First-principles data

r2SCAN+rVV10 run on ZrF4 (β polymorph), (100) surface, reaction ZrI2* + F* + SiI4(g) → ZrI3* + SiFI3(g) at a top Zr atom (originally bonded to 6 F), periodic surface cell, 1.54 nm² in area (remark: not checked against measurements) finished: ΔE_rxn for the ligand-uptake step = 0.77 eV
ωB97M-V//r2SCAN+rVV10 run on fluorine-passivated α-Al2O3(0001) with 15.3 fluorine atoms per nm², reaction AlBr2* + F* + SiBr4(g) → AlBr3* + SiFBr3(g) at a top Al atom (originally bonded to 3 O and 3 F), periodic surface cell, 1.37 nm² in area (remark: not checked against measurements; a state may be metastable) finished: ΔE_rxn for the ligand-uptake step = 0.71 eV
RPBE//r2SCAN+rVV10 run on InF3(01-12), reaction In* + TMEDA(g) → In(TMEDA)* (TMEDA = tetramethylethylenediamine) at a top In atom (originally bonded to 6 F), periodic surface cell, 1.17 nm² in area (remark: not checked against measurements) finished: ΔE_rxn for the ligand-uptake step = -0.38 eV
ωB97M-V//r2SCAN+rVV10 run on 5-coordinated surface site of GaF3 (01-12), reaction GaI* + F* + HI(g) → GaI2* + HF(g) at a top Ga atom (originally bonded to 5 F), periodic surface cell, 2.01 nm² in area (remark: not checked against measurements; a state may be metastable) finished: ΔE_rxn for the ligand-uptake step = 0.12 eV
RPBE//r2SCAN+rVV10 run on α-AlF3(01-12) with one added AlF3 unit, reaction AlCl2* + F* + HCl(g) → AlCl3* + HF(g) at the added Al atom (originally bonded to 5 F), 1.92 nm² cell (remark: not checked against measurements; a state may be metastable) finished: ΔE_rxn for the ligand-uptake step = 0.55 eV
rev-vdW-DF2//r2SCAN+rVV10 run on adsorbate-free wurtzite ZnO(10-10), reaction ZnCl2(PMe3)* + PMe3(g) → ZnCl2(PMe3)2* at a top Zn atom (originally bonded to 3 O), periodic surface cell, 1.34 nm² in area (remark: not checked against measurements; a state may be metastable) finished: ΔE_rxn for the ligand-uptake step = -1.11 eV
r2SCAN+rVV10 run on HfF4(100), reaction Hf* + CH3CN(g) → Hf(CH3CN)* at a top Hf atom (originally bonded to 6 F), periodic surface cell, 1.52 nm² in area (remark: not checked against measurements) finished: ΔE_rxn for the ligand-uptake step = -1.72 eV
HSE06-D3(BJ)//r2SCAN+rVV10 run on surface-fluorinated monoclinic ZrO2(-111) (F coverage: 18.0 atoms/nm²), reaction Zr(acac)* + F* + Hacac(g) → Zr(acac)2* + HF(g) at a top Zr atom (originally bonded to already come out onto the surface, 6.4 Å from its site, and has 6 F), with surface reconstruction, 1.33 nm² surface cell (remark: not checked against measurements; crowded by its periodic images; includes a rearrangement of the surface; the surface has many rebuilt forms, and lower ones may exist; the surface is metastable, as it has a lower form) finished: ΔE_rxn for the ligand-uptake step = -0.73 eV
RPBE//r2SCAN+rVV10 run on surface-fluorinated monoclinic HfO2(-111) (F coverage: 18.3 atoms/nm²), reaction Hf* + F* + SiI4(g) → HfI* + SiFI3(g) at a top Hf atom (originally bonded to already come out onto the surface, 6.3 Å from its site, and has 6 F), with surface reconstruction, 1.31 nm² surface cell (remark: not checked against measurements; the surface has many rebuilt forms, and lower ones may exist; the surface is metastable, as it has a lower form) finished: ΔE_rxn for the ligand-uptake step = 0.26 eV
rev-vdW-DF2//r2SCAN+rVV10 run on fluorinated (010)-oriented beta-phase Ga2O3, fluorine areal density 11.6×10¹⁴ cm⁻², reaction Ga* + F* + Al(CH3)3(g) → Ga(CH3)* + AlF(CH3)2(g) at a top Ga atom (originally bonded to 3 F and 2 O), periodic surface cell, 1.37 nm² in area (remark: not checked against measurements; the surface is metastable, as it has a lower form) finished: ΔE_rxn for the ligand-uptake step = -1.34 eV
rev-vdW-DF2//r2SCAN+rVV10 run on fluorinated bixbyite In2O3(111), with 3.4 F per nm², reaction InCl2* + F* + SiCl4(g) → InCl3* + SiFCl3(g) at a top In atom (originally bonded to 3 O and 3 F), 1.78 nm² cell (remark: not checked against measurements; a state may be metastable) finished: ΔE_rxn for the ligand-uptake step = -0.76 eV
ωB97M-V//r2SCAN+rVV10 run on NiCl2(10-14) with one added NiCl2 unit, reaction Ni(py)* + pyridine(g) → Ni(py)2* (py = pyridine) at the added Ni atom (originally bonded to 4 Cl), 1.44 nm² cell (remark: not checked against measurements) finished: ΔE_rxn for the ligand-uptake step = -1.18 eV